Calculated properties

| crystal | space group | theory | result |
|---|---|---|---|
| orthorhombic Al2As3BGaN | Amm2, No. 38 | SevenNet-0 (machine-learned potential) | lowest optical phonon at the zone centre (negative if imaginary) 84.23 cm⁻¹ |
| ErYHgCd | F-43m | DFT (PBEsol) | lattice constant a 7.356 Å; density 9.499 g/cm³; mean distance to the nearest neighbour 3.185 Å |